Simulation summary

compound	theory	common logarithm of the specific contact resistance ρ_c in Ω·cm²
aluminum impurity occupying silicon site 8 in plane 4, surrounded by 4 Si, at an amorphous Ti₀.₅₀Si₀.₅₀ contact on silicon (wide sample 7)	a tunnelling model on r²SCAN (VASP, relaxed, force limit: 0.01)	-9.25